Calculated properties

We ran HSE on a Ru atom occupying a Ti lattice site (RuTi) in tetragonal strontium titanium oxide (space group I4/mcm) (charge -1, spin 1/2, about C4h symmetry, nucleus: Ti with 6 O at 1.90 to 1.99 Å, 3.88 Å from the atom with the most spin, mean of 4 alike) (remark: hardly checked against measurements for such a metal; some of the distortion may be the host's own) and found that its principal value of A(⁴⁷Ti) with the smallest magnitude is 0.55 MHz, its principal value of A(⁴⁷Ti) with the second-largest magnitude is 0.89 MHz, its ⁴⁷Ti principal hyperfine coupling constant (largest in magnitude) is 1.30 MHz and its core spin-polarisation contribution to the ⁴⁷Ti Fermi contact term is 0.15 MHz.
When a Pt atom occupying a Ti lattice site (PtTi) in rutile (titanium(IV) oxide) (charge +1, spin 1/2, about C1 symmetry, nucleus: Ti with 6 O at 1.82 to 2.12 Å, 2.12 Å from the atom with the most spin) is calculated with HSE (remark: hardly checked against measurements for such a metal), the principal value of A(⁴⁷Ti) with the smallest magnitude is 1.67 MHz, the principal value of A(⁴⁷Ti) with the second-largest magnitude is 2.09 MHz, the ⁴⁷Ti principal hyperfine coupling constant (largest in magnitude) is 2.23 MHz and the core spin-polarisation contribution to the ⁴⁷Ti Fermi contact term is -0.58 MHz.
When Ti on Hf's site next to a vacancy of O in HfO2 (space group Pca21) (charge -1, spin 1/2, on the O site with 4 Hf at a mean 2.18 Å, about C1 symmetry, nucleus: Ti with 6 O at 1.99 to 2.56 Å, part of the defect and with the most spin) is calculated with HSE (remark: transition-metal guests' couplings missed their lab check; much of the isotropic part may be the PAW potential's error; the electron may be partly the host's own; the orbital term is left out, and may be large), the principal value of A(⁴⁷Ti) with the smallest magnitude is 15.7 MHz, the principal value of A(⁴⁷Ti) with the second-largest magnitude is 29.2 MHz, the ⁴⁷Ti principal hyperfine coupling constant (largest in magnitude) is 69.9 MHz and the core spin-polarisation contribution to the ⁴⁷Ti Fermi contact term is 58.9 MHz.
We ran HSE on the Ti–Hf complex (TiAl–HfAl) in wurtzite aluminium nitride (charge 0, spin 1, about C1 symmetry, nucleus: Ti with 4 N at 1.99 to 2.11 Å, part of the defect and with the most spin) (remark: transition-metal guests' couplings missed their lab check; much of the isotropic part may be the PAW potential's error; the orbital term is left out, and may be large) and found that its principal value of A(⁴⁷Ti) with the smallest magnitude is -1.43 MHz, its principal value of A(⁴⁷Ti) with the second-largest magnitude is 16.3 MHz, its ⁴⁷Ti principal hyperfine coupling constant (largest in magnitude) is 26.2 MHz and its core spin-polarisation contribution to the ⁴⁷Ti Fermi contact term is 34.0 MHz.